Computed values

Within AM05, YZrIn4 [F-43m] is found to have a heat of formation of -0.3 eV/atom. Within r2SCAN, NiMnCo2B2 [Fmm2] is found to have a density of states N(E) averaged over approximately E<sub>F</sub> ± 0.2 eV of 0.292 states/eV per atom, a spin polarisation in the vicinity of the Fermi level of -26.05 % and a max. atomic spin moment m<sub>s</sub> of 3.179 μB.